Simulation summary

At the DFT (r2SCAN) level, ordered Zr0.75Ti0.25N (P-3m1, no. 164) shows a bulk modulus of 265 GPa.
In experiments on SrRuO3 (Pnma), the band gap is 0 eV (a metal, no gap). According to DFT (r2SCAN), SrRuO3 (Cmcm) has a calculated band gap of 0.53 eV.
According to hybrid DFT (HSE06), TlPbBi2NiNb3O13 (P1, no. 1) has a calculated band gap of 2.02 eV.
According to DFT (r2SCAN), zirconium monoboride (R-3m, no. 166) has a formation energy of -0.76 eV/atom.
At the DFT (r2SCAN) level, a (10-1) slab of K3Pb5ThF17 (potassium lead thorium fluoride) (P1, no. 1) shows a surface energy of 0.36 J/m2.
According to DFT (r2SCAN), antiperovskite Mn4N (Pm-3m) has a shear modulus of 91 GPa and a Young's modulus of 224 GPa.
According to vdW-DF-cx, Ca3Rh intermetallic (C2/m, no. 12) has a volume of 32.5 Å³/atom.
At the DFT (r2SCAN) level, V2Mn5Co2Al3 intermetallic (P-3m1, no. 164) shows a calculated band gap of 0.00 eV.
At the DFT (r2SCAN) level, In3GeO6 (R-3, no. 148) shows a magnetic moment of 0.00 μB/atom.
According to Ziman's formula (on r2SCAN's electron-phonon coupling, with PBEsol's spin-orbit correction), AcMg2Cd4 intermetallic (I4/mmm, no. 139) has a rise of the phonon-limited resistivity with temperature at 300 K in r2SCAN, with any correction for spin-orbit coupling of 0.344 % per K.
According to r2SCAN+rVV10, Na3Nb3MoTe8 (sodium niobium molybdenum telluride) (P6_3/mmc, no. 194) has a shear modulus of 29 GPa and a Young's modulus of 73 GPa.
At the phonons at Γ and the response to a field (r2SCAN) level, TlCuS (thallium copper sulfide) (P4/nmm, no. 129) (temperature: 900, bands: hse06, carriers: electrons, doping: 19) shows a static permittivity, as AMSET was given it of 42.1 and a polar phonon's effective energy of 20 meV.
According to r2SCAN+rVV10, Sr2PaP3 (strontium protactinium phosphide) (C2/m, no. 12) has a density of 5.20 g/cm³, an energy above competing phases of 24 meV/atom and a cohesive energy of 4.99 eV/atom.
According to Eliashberg theory (on r2SCAN's linear response, with PBEsol's spin-orbit correction), ScHf4MoTc2O (P4/mmm, no. 123) (spin-orbit: if heavy) has a coherence length without defects in r2SCAN, with any correction for spin-orbit coupling of 77 nm, a spread of the superconducting gap over the Fermi surface in r2SCAN, with any correction for spin-orbit coupling of 66 % and a product of λ and the phonons' mean square energy in r2SCAN, with any correction for spin-orbit coupling of 244 meV².
At the DD-r2SCANH with spin-orbit coupling level, GaAlH4SeSBrCl5 (P1, no. 1) shows a calculated band gap of 6.92 eV.
At the strained cells' stresses (r2SCAN) level, CaLa2CeN4 (calcium lanthanum cerium nitride) (C2/m, no. 12) (temperature: 600, bands: hse06, carriers: electrons, doping: 19) shows a longitudinal modulus, as AMSET was given it of 207 GPa.